First-principles data

Crystal  Space group  Method  Maximum longitudinal piezoelectric modulus e [C/m²]  Maximum longitudinal piezoelectric strain constant [pC/N]  Maximum piezoelectric strain constant in shear [pC/N]  Unsigned hydrostatic piezo coefficient d_h [pC/N]  Longitudinal g_max [mV m/N]  Highest thickness coupling coefficient k_t² [%]
MgGa2TeSe3  P1  r2SCAN+rVV10 and r2SCAN  0.20  3.5  6.9  0.6  41.3  0.6